Computed values

ordered Cd0.5Zn0.5S [#186] was studied in HSEsol, where its theoretical widest gap in the density of states around E_F equals 2.288 eV and its theoretical electronic gap between occupied and empty levels equals 2.288 eV. The (110) facet of elemental potassium (K) [#229] (thickness t = 14.9 Å) was studied in WC, where its mean density of states in a window of roughly ±0.2 eV centred on E_F equals 0.898 states/eV per atom.